Computed values

Ba2Mn2Ni2Sb3As in C2 | SevenNet-l3i5 (machine-learned potential) (remark: doubtful: the cell and its end members may not have kept one structure) | ΔH_mix relative to BaMnNiAs2 (I-4m2) and BaMnNiSb2 (I-4m2): -4.127 meV per atom